First-principles data

zincblende Ge0.5Si0.5 in F-43m, cubic, Ca_Si, ordered model, neutral, Ca relaxed off the site by PBEsol (remark: rough, as its electronic state depends on the k-points; rough, as an atom is too loosely held to be harmonic; rough, as it relaxed to another structure than r2SCAN's; that move may be an artifact of one k-point; rough, as its distortion may be an artifact of one k-point; sensitive to a small gap between the defect's levels) => on-site force constant of Ca along the softest direction 2.7 eV/Å², intermediate principal value of the onsite force-constant tensor Φii of the calcium atom 3.2 eV/Å², maximum principal value of the onsite force-constant tensor Φii of the calcium atom 8.1 eV/Å²
monoclinic hafnia, Ca_Hf, charge -2 by HSE06 => on-site force constant of Ca along the softest direction 12.4 eV/Å², intermediate principal value of the onsite force-constant tensor Φii of the calcium atom 14.7 eV/Å², maximum principal value of the onsite force-constant tensor Φii of the calcium atom 15.9 eV/Å²
diamond-cubic Ge in Fd-3m, Ca on Ge's site, charge -2, Ca relaxed off the site, like an interstitial beside a vacancy by r2SCAN => on-site force constant of Ca along the softest direction 3.6 eV/Å², intermediate principal value of the onsite force-constant tensor Φii of the calcium atom 3.6 eV/Å², maximum principal value of the onsite force-constant tensor Φii of the calcium atom 9.2 eV/Å²